Within r2SCAN, Sc<sub>2</sub>SrSi<sub>3</sub>O<sub>10</sub> (P2<sub>1</sub>/m, monoclinic) is found to have a ⟨V<sub>Bader</sub>⟩(Sr) of 17.7 Å^3, a ⟨V<sub>Bader</sub>⟩(Sc) of 8.7 Å^3, a ⟨V<sub>Bader</sub>⟩(Si) of 2.7 Å^3 and a ⟨V<sub>Bader</sub>⟩(O) of 14.9 Å^3. Within r2SCAN+rVV10, SnSb2Te3 (P-3m1) is found to have a ⟨V<sub>Bader</sub>⟩(Sn) of 24.0 Å^3, a ⟨V<sub>Bader</sub>⟩(Sb) of 28.6 Å^3 and a ⟨V<sub>Bader</sub>⟩(Te) of 36.7 Å^3. LaPd6Ga4 (P-6m2) was studied in r2SCAN, where its ⟨V<sub>Bader</sub>⟩(La) equals 21.2 Å^3, its ⟨V<sub>Bader</sub>⟩(Pd) equals 18.2 Å^3 and its ⟨V<sub>Bader</sub>⟩(Ga) equals 13.2 Å^3. cubic perovskite potassium manganese fluoride was studied in r2SCAN+U, where its ⟨V<sub>Bader</sub>⟩(K) equals 19.2 Å^3, its ⟨V<sub>Bader</sub>⟩(Mn) equals 9.5 Å^3 and its ⟨V<sub>Bader</sub>⟩(F) equals 15.1 Å^3. Within r2SCAN, Ag<sub>2</sub>CuMg<sub>8</sub> (C2/m, monoclinic) is found to have a ⟨V<sub>Bader</sub>⟩(Mg) of 8.5 Å^3, a ⟨V<sub>Bader</sub>⟩(Cu) of 48.3 Å^3 and a ⟨V<sub>Bader</sub>⟩(Ag) of 50.0 Å^3. Within r2SCAN, CaK<sub>4</sub>F<sub>6</sub> (R-3c, rhombohedral) is found to have a ⟨V<sub>Bader</sub>⟩(K) of 19.6 Å^3, a ⟨V<sub>Bader</sub>⟩(Ca) of 11.0 Å^3 and a ⟨V<sub>Bader</sub>⟩(F) of 17.3 Å^3. La2IrPd3Si4 (P-4m2) was studied in r2SCAN, where its ⟨V<sub>Bader</sub>⟩(La) equals 20.4 Å^3, its ⟨V<sub>Bader</sub>⟩(Ir) equals 23.0 Å^3, its ⟨V<sub>Bader</sub>⟩(Pd) equals 19.8 Å^3 and its ⟨V<sub>Bader</sub>⟩(Si) equals 14.5 Å^3. Within r2SCAN+rVV10, FrTl2Cl3 (I4/mmm) is found to have a ⟨V<sub>Bader</sub>⟩(Fr) of 41.5 Å^3, a ⟨V<sub>Bader</sub>⟩(Tl) of 34.8 Å^3 and a ⟨V<sub>Bader</sub>⟩(Cl) of 35.2 Å^3.